Crystal, System, Theory, Remark, Result
GeO2 with an amorphous structure, "reaction Ge-O + H2O → Ge-OH + H-O of one molecule with one Ge-O bond, attack on Ge bonded to 4 O, cleaving one typical 1.75 Å bond to O that bridges 2 Ge at 132°", r2SCAN on r2SCAN+rVV10 geometries, "barely checked against measurements; a learned potential made the glass; probably about 0.2 eV too low, to judge by coupled cluster on molecules; the attacked bond doesn't fully break", transition-state energy relative to the gas-phase molecule and pristine glass 0.85 eV
"amorphous Si3N4, surface groups: 4.3 NH2/nm² + 4.3 NH/nm²", "reaction [C2H3O2]* + HfCpCl3 → Cl* + [C2H3O2]Hf(C5H5)Cl2 (HfCpCl3 = trichloro(cyclopentadienyl)hafnium) at a full inhibitor layer of acetic acid (bound by AcOH + NH2* → C2H3O2* + NH3; 4.3 per nm²), 1.16 nm² of surface per supercell", optB88-vdW//r2SCAN+rVV10, "not checked against measurements; from a constrained structure, not a true saddle; its edge-sharing tetrahedra may be unusually reactive; one patch of a glass that a learned potential made; the slab has a lower form; the true top may be higher", transition-state energy relative to the separated reactants 0.21 eV; activation energy from the adsorbed state 1.26 eV
amorphous SiO2 with 4.1×10¹⁴ OH/cm², "reaction [C5H9O2]* + Mo(CO)6 → [C5H9O2]Mo(CO)5* + CO at a full inhibitor layer of pivalic acid (bound by tBuCOOH + OH* → C5H9O2* + H2O; 2.8 per nm²), 1.45 nm² of surface per supercell", rev-vdW-DF2//r2SCAN+rVV10, not checked against measurements; one patch of a glass that a learned potential made; the slab has a lower form, transition-state energy relative to the separated reactants 1.00 eV; activation energy from the adsorbed state 1.48 eV; energy change of reaction from isolated reactants to adsorbed products 0.69 eV; overall energy change of reaction from isolated reactants to isolated products 0.68 eV
amorphous hydrogenated silicon carbonitride (a-SiCN:H) containing 39 at.% hydrogen (Si36N22C28H54 model), "reaction Si-H + H2 → Si-H + H2 of one molecule with one Si-H bond, r(Si–H) = 1.48 Å, one bond selected for low ETS, attacked Si CN = 1 (H) + 3 (C), leaving H CN = 1 (Si)", r2SCAN+rVV10, "barely checked against measurements; the glass is a bond-switching model; other bonds change too; probably about 0.2 eV too low, to judge by coupled cluster on molecules; the highest of 2 saddles", transition-state energy relative to the gas-phase molecule and pristine glass 1.80 eV; transition-state energy above the molecule's lowest state beside the bond 1.60 eV